## chalcopyrite ZnGeAs2 (I-42d), at 2 GPa
HSE06 results
calculated bandgap energy: 1.22 eV
measured: ZnGeAs2 (I-42d) at ambient pressure: band gap 1.16 eV (thermal gap, extrapolated to 0 K, conductivity)

## WTi<sub>2</sub>Al<sub>3</sub> (Amm2, no. 38), -1.2% [001] uniaxial strain
r²SCAN results
a-axis length: 4.024 Å
b-axis length: 3.791 Å
unit-cell parameter c: 12.27 Å
crystal density: 6.400 g/cm3
average nearest-neighbour interatomic distance: 2.754 Å
minimum first-shell distance around W: 2.739 Å

## Fr<sub>2</sub>TeCl<sub>6</sub> (Fm-3m, no. 225), +2.4% biaxial strain parallel to (110)
LAK results
remark: doubtful
harmonic average of the effective mass of holes over crystal directions: 2.211 m_e

## ordered SnSe<sub>0.5</sub>S<sub>1.5</sub> (Pmc2<sub>1</sub>, no. 26)
LDA results
atomic volume: 21.9 Å3/atom

## FrRb2TaTe4 (I-42m)
r²SCAN results
ΔE<sub>f</sub>: -0.97 eV/atom

## La<sub>3</sub>Rh<sub>2</sub>CdGa<sub>2</sub> (Amm2, no. 38), using the La<sub>3</sub>Rh<sub>2</sub>InGa<sub>2</sub> cell parameters
BEEF-vdW results
near-Fermi-level density of states (DOS, window half-width ≈ 0.2 eV): 0.823 states/eV per atom

## Al<sub>3</sub>In<sub>3</sub>P<sub>2</sub>N<sub>3</sub>Sb (Pmm2, no. 25), +1% biaxial strain parallel to (100)
HSE06 results
calculated bandgap energy: 0.00 eV

## ordered Mg<sub>0.25</sub>Cd<sub>0.25</sub>Zn<sub>0.25</sub>Hg<sub>0.25</sub>Te (Pmm2, no. 25)
PBEsol results
harmonic average of the effective mass of holes over crystal directions: 0.171 m_e

## MnNi<sub>5</sub>Pd<sub>2</sub> (I4/mmm, no. 139)
PBEsol results
crystal density: 9.944 g/cm3
average nearest-neighbour interatomic distance: 2.490 Å
a-axis length: 3.643 Å
unit-cell parameter c: 14.13 Å
Pd-site bond length averaged over the 12 nearest neighbours: 2.602 Å

## SrMg<sub>2</sub>Rh<sub>4</sub>Si<sub>4</sub> (I-42m, no. 121), 5 GPa
r²SCAN results
a-axis length: 6.881 Å
unit-cell parameter c: 7.935 Å
crystal density: 5.836 g/cm3
average nearest-neighbour interatomic distance: 2.429 Å
Rh-site bond length averaged over the 4 nearest neighbours: 2.354 Å

## Pb3GeS3Se (R3m)
r²SCAN results
crystal density: 7.040 g/cm3
average nearest-neighbour interatomic distance: 2.865 Å
a-axis length: 4.146 Å
unit-cell parameter c: 41.32 Å
Ge-site bond length averaged over the 6 nearest neighbours: 2.800 Å

## C46H26Br6N8O12 (P-1), at 1 GPa
rVV10 results
maximum distance from N to its first-shell neighbors: 1.354 Å
volume change: -5.817 %

## PbHfSiO5 (C2/c)
M11 results
calculated bandgap energy: 9.96 eV

## In4BP3As2 (Imm2)
r²SCAN results
harmonic average of the effective mass of holes over crystal directions: 0.372 m_e
median optical transition energy E<sub>med</sub>: 3.993 eV

## ordered GeS<sub>0.25</sub>Te<sub>0.75</sub> (R3m, no. 160)
rSCAN results
remark: doubtful: the gap is so narrow that the bands may be inverted
electron effective mass: 0.25 m_e

## NaTi<sub>2</sub>PbO<sub>6</sub> (C2/c, no. 15)
r²SCAN results
ΔE<sub>f</sub>: -2.52 eV/atom